Computed values

optB88-vdW//r²SCAN+rVV10 predicts that the reaction Ru(tmm)(CO)3 → Ru(tmm)(CO)2* + CO (Ru(tmm)(CO)3 = tricarbonyl(trimethylenemethane)ruthenium) at a full inhibitor layer of (dimethylamino)trimethylsilane (bound by SiMe3(NMe2) + H* → SiC3H9* + C2H7N; 2.7 per nm²), less one molecule per cell, on model native oxide of Mo: a-MoO3, 4.1 OH nm⁻² (1.46 nm² of surface per supercell) (remark: not checked against measurements; from a constrained structure, not a true saddle; one patch of a glass that a learned potential made) has a shift of the transition-state energy by the inhibitor (inhibited less uninhibited surface, each at its best site) of 0.26 eV.
r²SCAN+rVV10 gives the reaction Ru(tmm)(CO)3 → Ru(tmm)(CO)2* + CO* (Ru(tmm)(CO)3 = tricarbonyl(trimethylenemethane)ruthenium) at a full inhibitor layer of 2,2,6,6-tetramethyl-3,5-heptanedione (enol) (bound by Hthd → C11H19O2* + ½ H2; 1.3 per nm²), less one molecule per cell, on bare Cu(111) (1.48 nm² cell) (remark: not checked against measurements; an unconfirmed saddle; the inhibitors move aside, over an unknown barrier) a shift of the transition-state energy by the inhibitor (inhibited less uninhibited surface, each at its best site) of -0.21 eV.
HSE06-D3(BJ)//r²SCAN+rVV10 gives the reaction O-H* + MoF6 → O-MoF5* + HF at a full inhibitor layer of bis(dimethylamino)dimethylsilane (bound by SiMe2(NMe2)2 + H* → SiC4H12N* + C2H7N; 1.8 per nm²), less one molecule per cell, on OH-terminated amorphous Al2O3 (7.2 OH nm⁻²) (1.11 nm² of surface per supercell) (remark: not checked against measurements; one patch of a glass that a learned potential made; the slab has a lower form) a shift of the transition-state energy by the inhibitor (inhibited less uninhibited surface, each at its best site) of 0.08 eV.